First-principles data

formula  symmetry  theory  G$_{Hill}$ [GPa]  isotropic Young's modulus in the Voigt–Reuss–Hill (VRH) scheme [GPa]  single-crystal elastic constant C11 [GPa]  single-crystal elastic constant C12 [GPa]  single-crystal elastic constant C13 [GPa]  single-crystal elastic constant C33 [GPa]
PbGeSi$_{14}$  P$\bar{4}$2m  MACE-MPA-0 (machine-learned potential)  39.90  102.3  115.4  58.40  59.40  116.2